Simulation summary

HfZrO4 in Pc, Al on Zr's site, polar orthorhombic phase, Hf and Zr in alternate (001) planes, charge +1, spin 1, about C1 symmetry, nucleus: Hf with 7 O at 2.09 to 2.21 Å, 2.17 Å from the atom with the most spin by r²SCAN on HSE06 geometries (remark: a lower, rearranged state exists; the isotropic part lacks core polarization) → isotropic ¹⁷⁷Hf hyperfine coupling a -9.89 MHz, axial ¹⁷⁷Hf hyperfine coupling b (A∥ = a + 2b) -0.41 MHz
monoclinic hafnia, Hf-site vacancy (V_Hf), charge +1, spin 1/2, about C1 symmetry, nucleus: Hf with 7 O at 2.03 to 2.19 Å, 2.18 Å from the atom with the most spin by HSE06 (remark: a lower, rearranged state exists; the state is in doubt; the isotropic part lacks core polarization) → isotropic ¹⁷⁷Hf hyperfine coupling a -22.6 MHz, axial ¹⁷⁷Hf hyperfine coupling b (A∥ = a + 2b) -0.70 MHz
zircon-type hafnium orthosilicate, B replacing Si (B_Si), charge +1, spin 1, about C2v symmetry, nucleus: Hf with 8 O at 2.07 to 2.46 Å, 2.46 Å from the atom with the most spin by DD-PBE0 on HSE06 geometries (remark: a lower, rearranged state exists; the isotropic part lacks core polarization) → isotropic ¹⁷⁷Hf hyperfine coupling a -8.65 MHz, axial ¹⁷⁷Hf hyperfine coupling b (A∥ = a + 2b) -0.27 MHz